Computed values

compound; space group; method; largest local moment [Bohr magnetons]; spontaneous magnetization [T]; energy by which FM order is favored over the best competing order [meV per magnetic atom]
Sr2LaOsO6; No. 4; r²SCAN; 1.36; 0.00; -13